Computed values

Calculations on AcPd in Pm-3m with r²SCAN yield a calculated density of 10.11 g/cm3, an atomisation energy per atom of 4.53 eV atom⁻¹ and a density of states at the Fermi energy of 0.713 per eV per atom.